Relaxed structures from a DFT study of the aqueous oxidation of the In-As bond of In(OH)2(H2O)-AsH2 (a cluster model of InAs) by H2O2; no further explicit waters, multistep oxidation

They can include metastable forms and fragments. Learned potentials proposed many of the starting structures.

The reactants' complex (1 As, 8 H, 1 In and 5 O atoms, singlet), relaxed in B3LYP-D4 in a continuum of water:
15
pbc="F F F"
O 0.294 -0.696 1.849
In -0.843 -0.579 0.09
O -1.143 1.484 0.389
O 1.143 -0.227 -1.065
As -2.374 -2.302 -1.069
O 1.683 1.529 1.833
O 1.406 2.018 0.498
H 0.787 -1.529 1.895
H -1.676 1.876 -0.319
H 1.486 0.604 -0.648
H 1.022 -0.022 -2.007
H -1.177 -3.207 -1.351
H -2.221 -1.57 -2.401
H 1.222 0.624 1.854
H 0.39 1.997 0.452

The products' complex (1 As, 8 H, 1 In and 5 O atoms, singlet), relaxed in B3LYP-D4 in a continuum of water:
15
pbc="F F F"
O -0.88 1.237 0.66
In 0.831 2.105 -1.159
O 1.256 -1.588 1.066
O 1.215 0.946 2.411
As -0.757 -1.057 -2.017
O -1.061 -1.165 -0.351
O 0.203 0.292 -2.424
H -1.734 1.693 0.707
H -1.055 0.312 0.294
H 0.422 1.16 1.866
H 1.343 -0.748 1.561
H -0.051 -2.304 -2.476
H -2.064 -0.956 -2.757
H 0.427 -1.467 0.538
H 1.905 1.541 2.081

An intermediate (1 As, 8 H, 1 In and 5 O atoms, singlet), relaxed in B3LYP-D4 in a continuum of water:
15
pbc="F F F"
O -1.108 0.576 1.941
In -1.004 -0.056 -0.048
O 2.608 0.38 -0.433
O 0.321 1.697 -0.643
As -2.674 -0.56 -1.947
O 0.93 -1.165 1.96
O 0.729 -1.244 0.51
H -1.94 0.297 2.351
H 1.268 1.364 -0.634
H 0.15 2.018 -1.544
H 0.218 -0.525 2.235
H -1.582 -1.277 -2.738
H -3.116 -1.85 -1.259
H 3.187 0.67 0.288
H 2.013 -0.324 -0.038

An intermediate (1 As, 8 H, 1 In and 5 O atoms, singlet), relaxed in B3LYP-D4 in a continuum of water:
15
pbc="F F F"
O -1.026 0.584 1.847
In -1.048 0.325 -0.239
O 2.599 0.503 -0.339
O 0.335 1.823 -0.704
As -2.846 -0.762 -1.735
O 0.786 -1.268 1.82
O 0.742 -1.192 0.377
H -1.862 0.285 2.237
H 1.836 1.134 -0.509
H 0.208 2.124 -1.617
H 0.095 -0.562 2.057
H -1.785 -1.152 -2.762
H -2.701 -2.082 -0.98
H 3.1 0.889 0.396
H 1.568 -0.65 0.15

An intermediate (1 As, 8 H, 1 In and 5 O atoms, singlet), relaxed in B3LYP-D4 in a continuum of water:
15
pbc="F F F"
O 0.378 0.025 -1.814
In -1.302 0.108 -0.347
O -2.569 -1.288 -1.171
O -2.129 1.923 -0.859
As -0.122 -0.242 1.968
O 2.582 -0.007 -0.461
O 1.587 -0.313 1.906
H 0.344 -0.765 -2.38
H -2.375 -2.164 -0.803
H 3.019 0.858 -0.486
H -1.756 2.621 -0.299
H -0.521 0.836 2.948
H -0.625 -1.495 2.648
H 1.278 0.005 -1.334
H 2.209 -0.102 0.484

An intermediate (1 As, 8 H, 1 In and 5 O atoms, singlet), relaxed in B3LYP-D4 in a continuum of water:
15
pbc="F F F"
O 3.017 0.878 0.128
In 1.046 0.54 0.647
O 0.785 0.562 2.693
O -0.253 2.014 -0.049
As 0.211 -1.8 -0.385
O -2.405 0.708 -0.866
O -1.489 -1.793 -0.926
H 3.129 0.717 -0.822
H -1.848 -0.857 -0.892
H -1.615 1.251 -0.56
H -3.081 0.833 -0.183
H 0.224 -3.004 0.515
H 0.934 -2.315 -1.601
H 1.182 -0.233 3.081
H 0.161 2.499 -0.779

An intermediate (1 As, 8 H, 1 In and 5 O atoms, singlet), relaxed in B3LYP-D4 in a continuum of water:
15
pbc="F F F"
O -1.409 1.657 -0.947
In -0.092 0.633 0.271
O -0.191 0.679 2.332
O 1.604 -0.273 -0.572
As -1.112 -2.019 -0.12
O 0.402 -2.691 -0.867
O 0.989 2.694 0.482
H -2.001 1.017 -1.371
H -0.582 -0.15 2.646
H 1.826 0.177 -1.403
H 1.27 3.067 -0.37
H -2.131 -2.458 -1.149
H -1.383 -3.082 0.922
H 1.797 2.652 1.02
H 1.012 -1.903 -0.873

The products' complex (1 As, 8 H, 1 In and 5 O atoms, singlet), relaxed in B3LYP-D4 in a continuum of water:
15
pbc="F F F"
O -1.573 -2.498 0.309
In 0.029 -1.238 0.516
O 1.372 -1.312 -1.058
O 0.933 -0.94 2.33
As -0.974 2.098 1.317
O -0.737 0.761 0.015
O 0.889 1.132 -2.051
H -1.873 -2.783 1.186
H 1.15 0.189 -1.851
H 0.456 1.103 -2.918
H 0.353 -1.267 3.034
H -1.446 3.142 0.307
H 0.465 2.61 1.269
H -0.219 1.08 -0.783
H 1.176 -2.076 -1.622

A reactant or product on its own (1 As, 6 H, 1 In and 4 O atoms, singlet), relaxed in B3LYP-D4 in a continuum of water:
12
pbc="F F F"
O 2.171 0.249 0.239
In 0.44 -0.493 -0.559
O 0.72 -2.237 -1.583
O -0.591 -1.166 1.35
O -1.001 0.827 -1.158
As -1.181 2.476 -0.414
H 2.01 1.166 0.515
H -0.084 -2.445 -2.085
H -0.152 -1.909 1.798
H -1.512 -1.449 1.215
H 0.299 2.899 -0.391
H -1.119 2.082 1.072
